Calculated properties

Calculations on the band of the Si-O stretch of O bonded to Ru and Si (one mode per cell) at the reacting site after the step O-H* + RuCpEt(CO)2 → O-Ru(C5H5)(CO)2* + C2H6 on low-cristobalite SiO₂(101) (single-silanol coverage: 4.9 nm⁻²) (1.6 nm² cell) with r²SCAN+rVV10 (remark: such values missed their lab check in r2SCAN+rVV10; the product may have lower forms) yield a harmonic wavenumber of 1002 cm-1 and a harmonic wavenumber with D in place of H of 1002 cm-1. Calculations on the band of the bend of SiH bonded to two Cl and Ge (the lower in wavenumber of 2 such; one mode per cell) at the reacting site after the step SiH2Cl2(g) → SiHCl2* + H* (at the two atoms of one dimer (bare Ge and bare Ge)) on clean Ge(001)-2×1 (2.6 nm² cell) with r²SCAN+rVV10 (remark: the product may have lower forms) yield a harmonic wavenumber of 735 cm-1 and a harmonic wavenumber with D in place of H of 559 cm-1. Calculations on the band of the wag of BH2 bonded to Si and Sn (one mode per cell) at the reacting site after the step BH3(g) → BH2* + H* (at the two atoms of one dimer (bare Si and bare Sn)) on clean Si(001)-(2×1) surface (2.4 nm² cell) with rev-vdW-DF2 (remark: the product may have lower forms) yield a harmonic wavenumber of 721 cm-1.